copper at the coincidence-lattice interface between Mo(110) and the Si-terminated (111) face of cubic 3C-SiC, 1 solute per 0.84 nm², 6:5 surface unit cell match, twist angle 19.5°, SiC strain 2.3% and 0.2% by PBEsol (remark: the same calculation in r2SCAN missed its lab check; an idealized interface, with no sites tried inside the SiC) => Rice-Wang change in the work of separation per solute atom (negative if embrittling) (solute on the Mo fracture surface) -0.77 eV
Pt at the Σ19 (116)[1-10] symmetric tilt grain boundary in bcc Mo, one solute atom per 0.61 nm² by RPBE (remark: only its sign in r2SCAN was checked against measurements) => Rice-Wang change in the work of separation per solute atom (negative if embrittling) (solute at its most stable site on either fracture surface) -0.43 eV
interstitial O at the Σ5 (210)[001] symmetric tilt grain boundary in rock-salt TiN, one impurity atom per 0.80 nm² by PBEsol (remark: not checked against measurements) => Rice-Wang change in the work of separation per solute atom (negative if embrittling) (solute at its most stable site on either fracture surface) -1.09 eV
Ga at the Cu(111)‖3C-SiC(111) coincidence interface, SiC being Si-terminated, 1 solute per 0.72 nm², 13:9 surface unit cell match, twist angle 13.9°, SiC strain -1.4% and -1.4% by RPBE (remark: the same calculation in r2SCAN missed its lab check; an idealized interface, with no sites tried inside the SiC; the conductor would break within itself first; includes a transfer of charge that parted faces wouldn't have) => Rice-Wang change in the work of separation per solute atom (negative if embrittling) (solute on the SiC fracture surface) -1.21 eV
Ar at the coincidence interface of Mo(110) with Al-terminated α-Al2O3(0001), one solute atom per 0.77 nm², matched at 11:4 surface cells, rotated by 7.1°, Al2O3 strained by 2.4% and -3.9% by PBEsol (remark: the same calculation in r2SCAN missed its lab check; an idealized interface, with no sites tried inside the Al2O3; the cell's two interfaces act on each other across the thin layer; a lower, rearranged form isn't counted) => Rice-Wang change in the work of separation per solute atom (negative if embrittling) (solute on the Mo fracture surface) -4.36 eV
C54 TiSi2(001)/bilayer-graphene coincidence interface with Mn at a substitutional Si site, 1 solute per 0.59 nm², 1:4 surface-cell match, 0.1° rotation, graphene strained -2.8% and -3.4%, a < b < c setting by r2SCAN+rVV10 (remark: the same calculation in r2SCAN missed its lab check; an idealized interface, with no sites tried inside the graphene; the fracture surfaces are metastable) => Rice-Wang change in the work of separation per solute atom (negative if embrittling) (solute on the TiSi2 fracture surface) 0.04 eV, change in the work of separation per area (solute on the TiSi2 fracture surface) 0.01 J/m²
substitutional W on the Al sublattice at the (211) twin boundary in θ-CuAl2, one impurity atom per 0.74 nm² by PBEsol (remark: not checked against measurements) => Rice-Wang change in the work of separation per solute atom (negative if embrittling) (solute at its most stable site on either fracture surface) 0.63 eV
Co substituted on the Cu sublattice at the Al-terminated θ-CuAl2(001) ‖ N-terminated WC-type TaN(0001) coincidence interface, 1 solute per 1.08 nm², 3:15 surface unit cell match, twist angle 15°, TaN strain 0.1% and -3.7% by PBEsol (remark: the same calculation in r2SCAN missed its lab check; an idealized interface, with no sites tried inside the TaN; the fracture surfaces are metastable; the conductor would break within itself first) => Rice-Wang change in the work of separation per solute atom (negative if embrittling) (solute on the CuAl2 fracture surface) -0.26 eV
P substituting for Si at the coincidence interface of tetragonal MoSi2(110) with TiN(001), 1 solute per 1.06 nm², 6:12 surface unit cell match, twist angle 1.7°, TiN strain 2.7% and -3.8% by PBEsol (remark: the same calculation in r2SCAN missed its lab check; an idealized interface, with no sites tried inside the TiN) => Rice-Wang change in the work of separation per solute atom (negative if embrittling) (solute on the MoSi2 fracture surface) 0.20 eV
C54 TiSi2 with Co substituted on Si sites at the (113) twin boundary, one impurity atom per 0.72 nm², a being the shortest cell edge and c the longest by PBEsol (remark: not checked against measurements; the fracture surfaces are metastable; a lower, rearranged form isn't counted; may depend strongly on the coverage) => Rice-Wang change in the work of separation per solute atom (negative if embrittling) (solute at its most stable site on either fracture surface) 0.69 eV
Ca at the Cu(111)/β-Si3N4(0001) coincidence interface, 1 solute per 0.50 nm², 9:1 surface unit cell match, twist angle 0°, Si3N4 strain -0.3% and -0.3% by r²SCAN (remark: this method missed its lab check; an idealized interface, with no sites tried inside the Si3N4; the conductor would break within itself first; the fracture surfaces are metastable) => Rice-Wang change in the work of separation per solute atom (negative if embrittling) (solute on the Cu fracture surface) -1.21 eV, change in the work of separation per area (solute on the Cu fracture surface) -0.39 J/m²
Hf-doped Σ5 (001) twist grain boundary in fcc Rh, one impurity atom per 0.72 nm² by PBEsol (remark: only its sign in r2SCAN was checked against measurements) => Rice-Wang change in the work of separation per solute atom (negative if embrittling) (solute at its most stable site on either fracture surface) 0.20 eV